| Crystal | Case | Functional | Remark | Result |
|---|---|---|---|---|
| gas-phase reaction Si(CH3)3(OCH3) + Si(O)(OSiH3)3 → Si(CH3)3(OCH2) + Si(OH)(OSiH3)3 | second reactant: a molecular model of a non-bridging oxygen, which is an Si-O radical; surface modeled: silica | ωB97M-V//ωB97X-D3(BJ) | not checked against measurements | ΔrH(298 K) -109.7 kJ mol⁻¹; reaction Gibbs energy ΔrG at 100 °C and 1 bar -110.7 kJ mol⁻¹; reaction Gibbs energy ΔrG at 200 °C and 1 bar -111.8 kJ mol⁻¹; reaction Gibbs energy ΔrG at 300 °C and 1 bar -113.3 kJ mol⁻¹; reaction Gibbs energy ΔrG at 400 °C and 1 bar -114.9 kJ mol⁻¹ |
| gas-phase reaction Al(CH3O)Cl2 → AlHCl2 + HCHO | - | RPBE//PBE0-D3(BJ) | not checked against measurements | ΔrH(298 K) 175.7 kJ mol⁻¹ |
| gas-phase reaction Mo(MeCp)(CO)(NO) + SiH3OH → MoH(OSiH3)(MeCp)(CO)(NO) | second reactant: a molecular model of a lone silanol, in its smallest model; surface modeled: silica | r2SCAN-D4//ωB97X-D3(BJ) | not checked against measurements | ΔrH(298 K) -120.9 kJ mol⁻¹ |
| gas-phase reaction Te(OMe)2 → TeH(OMe) + HCHO | - | ωB97M(2)//PBE0-D3(BJ) | not checked against measurements | ΔH_rxn at 298 K 71.0 kJ mol⁻¹ |
| the gas-phase reaction SiH3Me + HF → SiH2MeF + H2 | - | PBE0-D3(BJ) | - | ΔH_rxn at 298 K -113.2 kJ mol⁻¹; ΔS(298 K, 1 bar) for the reaction -12 J/(mol K) |
| gas-phase reaction CH3CH(OH)CH2NCH2 → CH3C(CH2)OH + CH2NH | - | optB88-vdW//PBE0-D3(BJ) | not checked against measurements | ΔrH(298 K) 59.3 kJ mol⁻¹ |
| gas-phase reaction Al(OMe)3 + HF → AlF(OMe)2 + MeOH | - | PBE0-D3(BJ) | not checked against measurements | ΔH_rxn at 298 K -45.4 kJ mol⁻¹; ΔS(298 K, 1 bar) for the reaction 28 J/(mol K) |
| gas-phase reaction AgEt → AgH + C2H4 | - | CCSD(T)//PBE0-D3(BJ) | not checked against measurements | ΔH_rxn at 298 K 89.6 kJ mol⁻¹ |
| gas-phase reaction GeCl4 + H2S → GeCl3(SH) + HCl | - | r2SCAN-D4//PBE0-D3(BJ) | not checked against measurements | ΔH_rxn at 298 K 13.9 kJ mol⁻¹ |
| MoCl4 + SiH3 → MoCl3 + SiH3Cl (abstraction, gas phase) | - | PBE0-D3(BJ)//ωB97X-D3(BJ) | the same calculation in ωB97M-V missed its lab check on transition metals' reaction enthalpies | ΔrH(298 K) -112.5 kJ mol⁻¹ |
| gas-phase reaction Sn(OEt)4 + H2O → Sn(OH)(OEt)3 + EtOH | - | CCSD(T)//PBE0-D3(BJ) | not checked against measurements | ΔH_rxn at 298 K 8.3 kJ mol⁻¹ |
| gas-phase reaction Rh2Cl2(CO)4 → Rh2Cl2(CO)3 + CO | - | CCSD(T)//PBE0-D3(BJ) | not checked against measurements | ΔrH(298 K) 210.9 kJ mol⁻¹ |
| the gas-phase reaction Al(dmap)I2 → Al(CH3NCH2CH(CH3)O)I2 + CH3 | dmap: 1-dimethylamino-2-propoxide | ωB97M-V//PBE0-D3(BJ) | not checked against measurements | ΔrH(298 K) 330.3 kJ mol⁻¹ |
| gas-phase reaction TiEt4 + NH3 → TiEt3(NH2) + C2H6 | - | r2SCAN-D4//PBE0-D3(BJ) | not checked against measurements | ΔH_rxn at 298 K -116.3 kJ mol⁻¹ |
| gas-phase reaction NbF5 + H2 → NbHF4 + HF | - | CCSD(T)//PBE0-D3(BJ) | not checked against measurements | ΔH_rxn at 298 K 146.1 kJ mol⁻¹ |
| the gas-phase reaction TiH(OEt)3 → Ti(OEt)2 + EtOH | - | CCSD(T)//PBE0-D3(BJ) | not checked against measurements | ΔH_rxn at 298 K 290.3 kJ mol⁻¹ |
| gas-phase reaction Al(iPr-amd)3 + H2O → Al(OH)(iPr-amd)2 + HiPr-amd | iPr-amd: N,N'-diisopropylacetamidinato | r2SCAN-D4//PBE0-D3(BJ) | not checked against measurements | ΔH_rxn at 298 K -10.2 kJ mol⁻¹ |
| gas-phase reaction MoCl5 + SiH(OSiH3)3 → MoHCl4 + SiCl(OSiH3)3 | second reactant: a molecular model of a hydride; surface modeled: silica | CCSD(T)//ωB97X-D3(BJ) | not checked against measurements | ΔrH(298 K) -48.6 kJ mol⁻¹ |
| the gas-phase reaction Ir(thd)(CO)2 + H2 → IrH(CO)2 + Hthd | thd: 2,2,6,6-tetramethyl-3,5-heptanedionato | r2SCAN-D4//PBE0-D3(BJ) | not checked against measurements | ΔH_rxn at 298 K 190.8 kJ mol⁻¹ |
| gas-phase reaction CH3N(CH3)CHCHN(CH3)CH3 → CH3N(CH3)CCH + HN(CH3)2 | - | rev-vdW-DF2//PBE0-D3(BJ) | not checked against measurements | ΔrH(298 K) 168.0 kJ mol⁻¹ |
| gas-phase reaction Hf(MeCp)2(CH3)2 + HOSiH2OSiH2OH → Hf(OSiH2OSiH2OH)(MeCp)(CH3)2 + MeCpH | second reactant: a molecular model of a pair of neighbouring silanols; surface modeled: silica; MeCpH: 1-methylcyclopentadiene | PW6B95-D3(BJ)//ωB97X-D3(BJ) | not checked against measurements; the new group bends back onto the metal, which a surface may not allow | ΔrH(298 K) -14.8 kJ mol⁻¹ |
| the gas-phase reaction Al(CH3CH(CH2)CH3)2F → Al(CH3CH(CH2)CH3)F + CH3CH(CH2)CH3 | - | rev-vdW-DF2//PBE0-D3(BJ) | not checked against measurements | ΔrH(298 K) 303.1 kJ mol⁻¹ |
| gas-phase reaction Ir(acac)(cod) → Ir(cod) + acac | acac: acetylacetonate, cod: 1,5-cyclooctadiene | optB88-vdW//PBE0-D3(BJ) | not checked against measurements | ΔrH(298 K) 475.5 kJ mol⁻¹ |
| gas-phase reaction Al(MeCp)Cl2 → AlCl2 + MeCp | - | RPBE//PBE0-D3(BJ) | not checked against measurements | ΔrH(298 K) 258.2 kJ mol⁻¹ |